Simulation summary

| compound | symmetry | functional | formation energy [eV/atom] |
|---|---|---|---|
| rhombohedral Nd6IrO12 | R-3 | r2SCAN | -3.09 |
| rhombohedral CuTaO3 | R-3c | r²SCANh | -2.27 |
| trigonal caesium tellurite (Cs2TeO3) | P321 | HSE06 | -1.46 |
| SrMgSi | Pnma | r2SCAN | -0.47 |
| DyGa | Cmcm | r2SCAN | -0.75 |
| orthorhombic LaAsTe | Pnma | rev-vdW-DF2 | -1.34 |
| trigonal SrMg2N2 | P-3m1 | r2SCAN | -0.88 |
| orthorhombic K12Au5Bi | Immm | r2SCAN | -0.29 |